Simulation summary

We ran r²SCAN on r²SCAN+rVV10 geometries on a free-standing (-111) film of 6 cation layers cut from monoclinic (P21/c) ZrO2 (with 2 H2O taken up on each face, doped with 2 N for O and 1 O vacancy per 44 Å² cell, dopants in the second cation layer) (remark: the same calculation in r2SCAN+rVV10 missed its lab check) and found that its segregation energy relative to dopants at the film center (negative when segregation is favored) is -0.026 eV per N.
We ran r²SCAN+rVV10 on anatase TiO₂ (101) (bulk I41/amd, free-standing slab, 6 cation layers) ((2×1) supercell, clean surfaces, 2 N_O + 1 V_O per 39 Å², dopants in the outermost cation layer) (remark: this method missed its lab check) and found that its segregation energy relative to dopants at the film center (negative when segregation is favored) is -0.139 eV per N.
We ran one-shot HSE06 on r²SCAN+rVV10 orbitals and geometries on an unsupported (110) slab of rutile GeO₂ (space group P42/mnm) containing 6 cation layers ((2×1) supercell, clean surfaces, 2 N_O + 1 V_O per 36 Å², dopants in the outermost cation layer) (remark: the same calculation in r2SCAN+rVV10 missed its lab check) and found that its segregation energy relative to dopants at the film center (negative when segregation is favored) is -0.837 eV per N.